C₂₄H₃₀B₂N₂O₂ (space group P1̄) by r2SCAN+rVV10 shifted to the HSE06 gap => refractive index at long wavelengths 1.85, electronic permittivity 3.43, refractive index at 589 nm 2.03, birefringence at long wavelengths 0.492, birefringence at 589 nm 0.806, onset of direct absorption at 1 per μm 2.41 eV
CdMg₂Cl₆ (space group C2/m) by r2SCAN+rVV10 shifted to the HSE06 gap => refractive index at long wavelengths 1.75, electronic permittivity 3.07, refractive index at 589 nm 1.77, birefringence at long wavelengths 0.037, birefringence at 589 nm 0.039, Abbe number 46
RbCsTe₅ (space group Cm) by r2SCAN+rVV10 shifted to the HSE06 gap => refractive index at long wavelengths 3.30, electronic permittivity 10.9, refractive index at 589 nm 3.89, birefringence at long wavelengths 0.611, birefringence at 589 nm 2.738, onset of direct absorption at 1 per μm 1.30 eV
V₄CaSr₃O₁₂ (space group Cm) by r2SCAN+U shifted to the HSE06 gap => refractive index at long wavelengths 2.67, electronic permittivity 7.11, refractive index at 589 nm 3.73, birefringence at long wavelengths 0.255, birefringence at 589 nm 0.943, onset of direct absorption at 1 per μm 2.18 eV
AcYGeO₅ (space group C2/c) by r2SCAN shifted to the HSE06 gap => refractive index at long wavelengths 1.84, electronic permittivity 3.40, refractive index at 589 nm 1.87, birefringence at long wavelengths 0.075, birefringence at 589 nm 0.079, Abbe number 48
C₇H₂BrCl₂N (space group P2₁/c) by r2SCAN+rVV10 shifted to the HSE06 gap => refractive index at long wavelengths 1.88, electronic permittivity 3.54, refractive index at 589 nm 1.95, birefringence at long wavelengths 0.448, birefringence at 589 nm 0.518, Abbe number 17
magnesium phosphide (space group P3̄m1) by r2SCAN shifted to the HSE06 gap => refractive index at long wavelengths 2.85, electronic permittivity 8.10, refractive index at 589 nm 3.15, birefringence at long wavelengths 0.104, birefringence at 589 nm 0.185, onset of direct absorption at 1 per μm 2.99 eV
Ag5VO4F2 (space group Amm2) by r2SCAN shifted to the HSE06 gap => refractive index at long wavelengths 2.19, electronic permittivity 4.80, refractive index at 589 nm 2.32, birefringence at long wavelengths 0.081, birefringence at 589 nm 0.127, onset of direct absorption at 1 per μm 2.86 eV
K₂TeClF₅ (space group P2₁/c) by r2SCAN shifted to the HSE06 gap => refractive index at long wavelengths 1.55, electronic permittivity 2.39, refractive index at 589 nm 1.56, birefringence at long wavelengths 0.073, birefringence at 589 nm 0.081, Abbe number 45
FeCs₃F₆ (space group Fm3̄m) by r2SCAN+U shifted to the HSE06 gap => refractive index at long wavelengths 1.52, electronic permittivity 2.30, refractive index at 589 nm 1.53, Abbe number 64, onset of direct absorption at 1 per μm 6.36 eV, calculated onset above band gap 1.02 eV
Hf₂Fe₂Ca₃SiO₁₂ (space group I4₁/acd) by r2SCAN+U shifted to the HSE06 gap => refractive index at long wavelengths 1.90, electronic permittivity 3.62, refractive index at 589 nm 1.94, birefringence at long wavelengths 0.011, birefringence at 589 nm 0.014, Abbe number 33
NiMgSrH₄ (space group P2₁3) by r2SCAN shifted to the HSE06 gap => refractive index at long wavelengths 2.39, electronic permittivity 5.73, refractive index at 589 nm 2.64, Abbe number 6.0, onset of direct absorption at 1 per μm 2.93 eV, calculated onset above band gap 0.13 eV